Calculated properties

Q: What does r²SCAN+U give for Mn4OF8 (Cc, No. 9)?
A: The magnetic moment is 0.00 μB/atom.

Q: What does r²SCAN+rVV10 give for C11H10Cl2N2 (Cc)?
A: The mean Bader effective charge QB of C is 0.19 e, the mean Bader effective charge QB of H is 0.11 e, the mean Bader effective charge QB of N is -1.31 e and the mean Bader effective charge QB of Cl is -0.29 e.

Q: What does r²SCAN give for Al7PdSr2 (P-4m2, No. 115)?
A: The optical absorption per unit volume of a small spherical particle in water between 400 and 700 nm is 13 μm²/μm³ and the optical absorption per unit volume of a small spherical particle in water between 700 and 1350 nm is 5.5 μm²/μm³.

Q: What does r²SCAN give for Cd2MgO3 (P-3m1, No. 164)?
A: The C11 is 236 GPa, the C12 is 103 GPa, the C13 is 105 GPa, the C33 is 269 GPa, the C44 is 62.5 GPa and the C14 is -3.0 GPa.